First-principles data

Ag3CuO12V4 (Immm, No. 71) | DFT-PBEsol (remark: doubtful: the cell and its end members may not have kept one structure) | CuVO3–AgVO3 mixing energy (Im-3 endmembers as reference): -1.888 meV per atom
AgCuO6V2 (Immm, No. 71) | PET-MAD-S 1.6 (machine-learned potential) (remark: doubtful: the cell and its end members may not have kept one structure) | CuVO3–AgVO3 mixing energy (Im-3 endmembers as reference): -14.97 meV per atom